Task: estimate the r2SCAN with HSE06 band edges result for an Ar interstitial in InN (using elemental reference phases for the atomic chemical potentials) (remark: an unsure finite-size correction; a lower state may be missing; not checked against measurements).
Answer: defect formation energy with E_F halfway between the VBM and CBM 6.19 eV and defect charge state q (E_F at midgap) 0.00 e